Computed values

Calculations on tetragonal ordered SrZr0.5Ti0.5O3 (space group No. 124) (+3% biaxial strain in the (001) plane, other dimensions held) with DFT-PBEsol (remark: doubtful) yield a hole mass (harmonic mean over directions) of 1.988 m_e.
With DFT-PBE, we obtain for rhombohedral Pb7S4Se3 (space group No. 166) a lowest optical phonon at the zone centre (negative if imaginary) of 22.74 cm⁻¹.